Formula	Space group	System	Method	Remark	Result
Si	Fd-3m	interstitial H at the Frank partial of interstitial type, Burgers vector 1/3⟨111⟩, line along ⟨110⟩, fault plane (111), core structure: 5/7 ring, with every atom fourfold, one defect per 15.4 Å of line	r2SCAN meta-GGA	this method missed its lab check	defect–dislocation binding energy at midgap EF, q = 0 at the core and q = +1 in the bulk, positive for attraction 0.84 eV; Eb to the dislocation (q = +1, Eb > 0 attractive) 0.72 eV; Eb to the dislocation (q = 0, Eb > 0 attractive) 1.06 eV
YAl3N4	Cm	Mg on Al's site, an ordered alloy, on the 2a site with 4 N neighbours at a mean 1.95 Å, in the growth that favours it most, with chemical potentials relative to the elements of -0.85 eV for Mg and -2.23 eV for Al	r2SCAN with HSE06 band edges	the host itself is unstable; the chemical potentials are unsure; not checked against measurements	defect formation energy at the valence band maximum (q = +1) 0.20 eV; defect formation energy at the valence band maximum (q = -1) 1.99 eV; E_form (EF at midgap) 0.13 eV
the second intermediate in the aqueous cleavage of the Si-N bond of SiF3-NHSiH3 (a cluster model of silicon nitride) by acid hydrolysis with H3O⁺	-	3 further explicit waters, etchant at 1 mol/L, associative path; at this point: adduct	B3LYP-D4/C-PCM	a structure keeps a stray imaginary mode	length of the Si–N bond to the leaving group 1.945 Å; interatomic distance between Si and O in the new bond 1.668 Å; angle between the newly formed bond and the leaving-group bond 87 °
amorphous Ga-Zn mixed oxide with a molar Ga-to-Zn ratio of 1:5	-	metal with a share of the trapped electrons at an O vacancy holding one H (charge -1; with two electrons trapped on metals)	LAK ΔSCF on r2SCAN geometries	not checked against measurements; a learned potential made the glass; without the cell's charged background, about 0.2 eV higher per unit of positive charge; some sites may ionize in a larger cell; most sites are probably less stable than at charge +1	Zn 2p BE shift vs. the defect-free film's Zn mean (average of 9 Zn sites) -0.02 eV; lowest Zn 2p chemical shift from the mean zinc binding energy in the defect-free film (9 sites where the atom is zinc) -0.55 eV; Zn 2p core-level shift (CLS) from the mean Zn 2p BE of the defect-free film, maximum across the 9 sites that are Zn 0.59 eV
a single Cu adatom on one layer of pseudomorphic Cu on Ru(0001)	-	-	r2SCAN+rVV10	the added element's arrangement is assumed	nearest Cu neighbor distance in the transition-state geometry of the most favorable hop 2.29 Å; perpendicular height at the transition state for the most favourable hop, referenced to the clean surface's highest atom 1.69 Å; q_Bader at the saddle point of the easiest hop -0.03 e; magnitude of the adatom's Hirshfeld magnetic moment (spin only) at the easiest hop's transition state 0.00 Bohr magnetons
amorphous InGaZnO_x (In/Ga/Zn molar ratio 3/1/2)	-	O atom (bonded to 2 In and 2 Zn; 3.60 Å from the defect) at interstitial H (charge -1; as H on metal; nearest metals Ga at 1.6 Å, In at 2.2 Å, Zn at 3.2 Å, Zn at 3.3 Å and Zn at 3.3 Å)	HSE06 on r2SCAN geometries	such values missed their lab check; a learned potential made the glass; usually not the lowest form at this charge	C_Q(¹⁷O) 2.80 MHz
atomic O overlayer on the Al-Ir co-terminated (110) face of IrAl	-	1.02 nm² cell	rev-vdW-DF2	the surface itself rearranges	Φ at 13.7 adsorbates per nm² 5.71 eV; average net Bader charge on each adsorbate at 13.7 nm^-2 -1.36 e; Φ at 15.6 adsorbates per nm² 5.80 eV; average net Bader charge on each adsorbate at 15.6 nm^-2 -1.36 e
perovskite SrTiO3:In,Ta (1 In_Ti + 1 Ta_Ti per 8 f.u.)	-	lowest arrangement found, stress-free, space group P1	DFT (PBEsol)	not checked against measurements; functionals give different space groups	computed VBM–CBM gap 2.03 eV
amorphous InGaZnO4 (a-InGaZnO4)	-	O atom (of a hydroxyl; neighbours Ga at 1.98 Å (which has 5 O), In at 2.14 Å (6 O); H at 0.988 Å; 0.99 Å from the defect) at interstitial H (charge -1; as a hydroxyl; nearest metals Ga at 2.5 Å, In at 2.6 Å, Zn at 2.8 Å, Zn at 2.9 Å and In at 3.1 Å)	r2SCAN ΔSCF	a learned potential made the glass; it may ionize in a larger cell; metals trap two of the electrons, and in HSE06 such forms are almost never as stable as charge +1; without the cell's charged background, about 0.2 eV higher per unit of positive charge	O 1s chemical shift in binding energy, referenced to the average of all O sites in the defect-free film 0.80 eV
aqueous equilibrium [LaF5]²⁻ + H2O ⇌ [LaF5(OH)]³⁻ + H⁺	-	-	r2SCAN-D4/SMD//B3LYP-D4 with no outer waters and a literature proton hydration energy	the same calculation in ωB97M-V/SMD missed its lab check; the method's mean absolute error on like measurements is 4.0 log units	acid dissociation constant (pKa) at 25 °C 21.2
6-atom Sb cluster on α-cristobalite SiO2(101) at 4.9 F nm⁻²	-	lowest heaped or upright form	r2SCAN+rVV10	-	minimum intra-cluster Sb-Sb bond length 2.85 Å; d_min(F_surf) 3.38 Å; total Bader charge of the cluster 0.09 e; cluster net spin magnetic moment from Hirshfeld analysis 0.0 Bohr magnetons; E_adh, frozen free-cluster reference (positive = bound) 0.55 eV
bare copper(111)	-	reaction Hf(NMe2)4 → C8H23HfN4* + H* (by C-H scission; Hf(NMe2)4 = tetrakis(dimethylamido)hafnium) at a full inhibitor layer of pyridine (bound by pyridine → C5H4N* + ½ H2; 4.7 per nm²), less one molecule per cell,, 1.48 nm² cell, gas at 10 Pa	transition-state theory on rev-vdW-DF2//r2SCAN+rVV10	not checked against measurements; a product has no bond to the surface, and might desorb; assumes that the H is carried off; from a constrained structure, not a true saddle; with estimated vibrations	lg(r_net / s⁻¹) per site, competing pathways excluded, T = 150 °C -14.0; lg(r_net / s⁻¹) per site, competing pathways excluded, T = 250 °C -12.4; lg(r_net / s⁻¹) per site, competing pathways excluded, T = 350 °C -11.3